[HSE] Fe8Ir [I4/mmm] (remark: doubtful: it relaxed to a cell whose proportions differ from the given one's by over 8%): density of states within about 0.2 eV of the Fermi level = 0.467 states/eV per atom, spin polarisation near the Fermi level = -59.01 %, largest spin moment on one atom = 3.189 μB
[r²SCAN] C2LiMnO6 [R-3]: density of states within about 0.2 eV of the Fermi level = 0.535 states/eV per atom, spin polarisation near the Fermi level = 100 %, largest spin moment on one atom = 3.658 μB
[PBEsol+SOC] Co4PtW [F-43m]: density of states within about 0.2 eV of the Fermi level = 1.518 states/eV per atom, largest spin moment on one atom = 0.676 μB, largest orbital moment on one atom, in size = 0.043 μB
[HSE] LuCuP2 [P4/nmm]: density of states within about 0.2 eV of the Fermi level = 0.174 states/eV per atom
[GGA-PBEsol] CuPtCo2O4 [P2/m]: density of states within about 0.2 eV of the Fermi level = 0.323 states/eV per atom
[SCAN+rVV10] Nb5Cr [P4/mmm]: density of states within about 0.2 eV of the Fermi level = 1.231 states/eV per atom
[r²SCAN] B3Cr [R-3m], lattice fixed to that of WB3 (remark: doubtful: the average over energy may be far from the value at the Fermi level itself, and can even change the other way): density of states within about 0.2 eV of the Fermi level = 0.424 states/eV per atom
[LDA (VWN)] ZrZnPbAl [Pmmm], -1.6% biaxial strain in the (001) plane: density of states within about 0.2 eV of the Fermi level = 0.439 states/eV per atom
[r²SCAN] C5Si2Ti2V [P3m1], +3% isotropic strain within the (11-20) plane: density of states within about 0.2 eV of the Fermi level = 0.358 states/eV per atom, spin polarisation near the Fermi level = 59.37 %, largest spin moment on one atom = 0.594 μB
[WC] Ge2Y [I41/amd], +2% isotropic strain within the (001) plane: density of states within about 0.2 eV of the Fermi level = 0.339 states/eV per atom
[GGA-PBEsol] CoFe5Ni2 [I4/mmm], -1% isotropic strain within the (001) plane: density of states within about 0.2 eV of the Fermi level = 0.858 states/eV per atom, spin polarisation near the Fermi level = -29.52 %, largest spin moment on one atom = 2.555 μB, mean in-plane stress, positive in tension = -3.074 GPa
[HSE] PtSe2Te2Zr [P-3m1]: density of states within about 0.2 eV of the Fermi level = 0.150 states/eV per atom
[GGA-PBEsol] O6Sr2TaZr [R-3]: density of states within about 0.2 eV of the Fermi level = 0.209 states/eV per atom
[SOGGA] AgZn5 [F-43m]: density of states within about 0.2 eV of the Fermi level = 0.282 states/eV per atom
[HSE] Cr3Os [Pm-3n] (remark: doubtful: the average over energy may be far from the value at the Fermi level itself, and can even change the other way): density of states within about 0.2 eV of the Fermi level = 0.719 states/eV per atom
[rSCAN] GeIr [Pnma], pressurized to 9 GPa: density of states within about 0.2 eV of the Fermi level = 0.476 states/eV per atom
[OFR2] SnGePb4 [Cm]: density of states within about 0.2 eV of the Fermi level = 0.223 states/eV per atom
[OFR2] Cu2Ga2Y [P4/nmm] (remark: doubtful): density of states within about 0.2 eV of the Fermi level = 0.489 states/eV per atom
[MS2] PPd2SnSr [I4mm], -2.4% isotropic strain within the (001) plane: density of states within about 0.2 eV of the Fermi level = 0.488 states/eV per atom
[rMS-RPBEl] C4Nb3 [Immm]: density of states within about 0.2 eV of the Fermi level = 0.437 states/eV per atom
[r²SCAN] Pt3Ti [Pmmn], lattice fixed to that of TiAu3 (remark: doubtful: the average over energy may be far from the value at the Fermi level itself, and can even change the other way): density of states within about 0.2 eV of the Fermi level = 0.509 states/eV per atom
[r²SCAN] Bi2Hg3KRb2 [R-3m], lattice fixed to that of Rb2KAu3Bi2: density of states within about 0.2 eV of the Fermi level = 0.714 states/eV per atom
[DFT-LDA] TiMoCo6 [P-6m2]: density of states within about 0.2 eV of the Fermi level = 0.956 states/eV per atom
[r²SCAN-L] Fe2GaMn4Sn [Pmmm]: density of states within about 0.2 eV of the Fermi level = 0.804 states/eV per atom, spin polarisation near the Fermi level = 0.20 %, largest spin moment on one atom = 2.518 μB
[SG4] ZnY2Pd3 [P4/mmm], +1% biaxial strain in the (001) plane (remark: doubtful: the k-mesh, or the interpolation on it, may be too coarse): density of states within about 0.2 eV of the Fermi level = 0.499 states/eV per atom, energy relative to the unstrained cell = 1.691 meV/atom, mean in-plane stress, positive in tension = 1.700 GPa
[HSE] GaNi2Y4Zn [R-3m]: density of states within about 0.2 eV of the Fermi level = 0.553 states/eV per atom
[r²SCAN] BrEu2P [R-3m], under uniaxial strain of +2% in the [11-20] direction, other dimensions fixed (remark: doubtful: the average over energy may be far from the value at the Fermi level itself, and can even change the other way): density of states within about 0.2 eV of the Fermi level = 1.960 states/eV per atom
[BEEF-vdW] CoFe4Ga5 [P4/mmm], -2% isotropic strain within the (001) plane: density of states within about 0.2 eV of the Fermi level = 0.983 states/eV per atom, spin polarisation near the Fermi level = -69.05 %, largest spin moment on one atom = 0.730 μB
[rev-vdW-DF2] F6MoPb [R-3m]: density of states within about 0.2 eV of the Fermi level = 0.914 states/eV per atom, spin polarisation near the Fermi level = 100 %, largest spin moment on one atom = 1.708 μB
[GGA-PBEsol] Si3TaTiV [Imm2]: density of states within about 0.2 eV of the Fermi level = 0.712 states/eV per atom
[TM] AlNbW6 [P4/mmm]: density of states within about 0.2 eV of the Fermi level = 0.737 states/eV per atom
[r²SCAN+SOC] Ru3Pt [Imm2], +3% shear strain between [100] and [010]: density of states within about 0.2 eV of the Fermi level = 1.034 states/eV per atom, mean Fermi velocity = 3.855 10⁵ m/s